Calculated properties

Crystal; System; Theory; Result
saddle point for H migration into the Ni/Si-terminated (010) surface of NiSi; axes b < a < c, the most weakly bound atom of an adsorbed layer of 10.4 H atoms/nm² (6 per cell), with the others left on the surface, between its most stable site on the surface and that up to 2.15 Å deep; rev-vdW-DF2; "vertical position of H above the clean surface's outermost atoms -0.94 Å; shortest H–Ni distance 1.55 Å; shortest H–Si distance 1.68 Å; minimum separation between this H and the remaining H adatoms 2.81 Å; q_Bader(H) -0.42 e"
one substitutional hydrogen atom on the molybdenum sublattice 4.6 Å beneath the Mo/Si-terminated (110) facet of tetragonal-phase MoSi2; H relaxed to one side of the vacancy, including the energy of vacancy formation; rev-vdW-DF2; "vertical position of H above the clean surface's outermost atoms -3.51 Å; distance of H from the ideal lattice position 1.45 Å; shortest H–Mo distance 1.79 Å; shortest H–Si distance 1.85 Å; q_Bader(H) -0.39 e; Δr_max (host atoms) 0.12 Å"
interstitial hydrogen just below the silicon-terminated (011) surface of PtSi; axes b < a < c, weakest-bound atom of a 10.1 H atoms/nm² adlayer (8 per cell), rest left on the surface, most stable site within 2.37 Å below the surface; rev-vdW-DF2; "vertical position of H above the clean surface's outermost atoms -2.93 Å; shortest H–Si distance 1.63 Å; shortest H–Pt distance 1.83 Å; minimum separation between this H and the remaining H adatoms 4.26 Å; q_Bader(H) -0.39 e"
H substituting for one Ir atom at a depth of 3.5 Å in Si-terminated IrSi(011); b < a < c, H relaxed to the side of the vacancy, includes forming the vacancy; rev-vdW-DF2; "vertical position of H above the clean surface's outermost atoms -3.72 Å; distance of H from the ideal lattice position 1.28 Å; shortest H–Ir distance 1.66 Å; shortest H–Si distance 1.91 Å; q_Bader(H) -0.19 e; Δr_max (host atoms) 0.53 Å"